First-principles data

Task: estimate the r2SCAN + harmonic transition-state theory result for a Ge dangling bond (backed by two Ge and one O) near the interface of GeO2 on Ge(001) (0.9 Å into the Ge from interface 1, total charge 0, reaction: Ge-F + H2O → Ge-OH + HF) (remark: one path at one site in one model; only H's modes are counted, with one too many at the saddle; no tunnelling; not checked against measurements).
Answer: kinetic isotope effect on the forward rate, hydrogen over deuterium (at 125 °C) 2.0, kinetic isotope effect on the forward rate, hydrogen over deuterium (at 400 °C) 1.5, kinetic isotope effect on the reverse rate, hydrogen over deuterium (at 125 °C) 1.6 and kinetic isotope effect on the reverse rate, hydrogen over deuterium (at 400 °C) 1.3